Computed values

* N$_8$SiTi$_5$ (space group F$\bar{4}$3m): PBEsol hole mass (harmonic mean over directions) 0.585 m_e
* Mg$_3$O$_8$Zn$_5$ (space group P3m1): PBEsol volume 11.9 Å³ per atom
* Zn4SSeTe2 (space group R3m): LAK calculated smallest direct gap 1.054 eV
* CoNiPd$_2$ (space group Pmm2): MACE-MPA-0 (machine-learned potential) lowest optical phonon at the zone centre (negative if imaginary) 111.4 cm⁻¹
* GaIn$_2$SeTe$_2$ (space group P3m1), biaxial ε$_∥$ = -4.5%, (0001) plane: PBEsol volume 25.1 Å³ per atom
* NiPd$_2$PtSi$_4$ (space group Pm), biaxial ε$_∥$ = +3%, (001) plane: LDA calculated band gap 0.00 eV
* AlGa$_2$Sb$_3$ (space group P3m1): PBE volume 30.1 Å³ per atom
* Cd3SeTe2 (space group Imm2), +0.75% biaxial strain in the (001) plane: PBEsol lattice constant a 4.536 Å, lattice constant b 13.60 Å, lattice constant c 6.274 Å, density 5.762 g/cm³, mean distance to the nearest neighbour 2.702 Å, shortest distance from Se to its first shell of neighbours 2.644 Å
* Al$_3$B$_2$GaP$_6$ (space group Cm): PBE electron effective mass 0.34 electron masses
* Hf$_3$S$_6$Se$_2$Zr (space group Cm), biaxial ε$_∥$ = +1.2%, (100) plane: PBE+D3(BJ) longest distance from Hf to its first shell of neighbours 2.665 Å, strain normal to the (100) plane -0.462 %
* GeSeSnTe (space group Pmn2$_1$), biaxial ε$_∥$ = -1.5%, (010) plane: rev-vdW-DF2 longest distance from Sn to its first shell of neighbours 2.856 Å, strain normal to the (010) plane 0.855 %
* Al$_2$C$_4$Hf$_3$Ti$_3$ (space group P$\bar{3}$m1): PET-OMat-S (machine-learned potential) formation energy -0.80 eV per atom